Computed values

Q: What does PET-OMat-S (machine-learned potential) give for rhombohedral PbGe₄ (#160) (remark: without LO-TO splitting)?
A: The highest phonon wavenumber at q = 0 (without LO–TO splitting) is 257 1/cm.

Task: estimate the DFT (LDA) result for NaBC (P-6m2).
Answer: lowest optical phonon frequency at Γ (imaginary shown as negative) 235.6 1/cm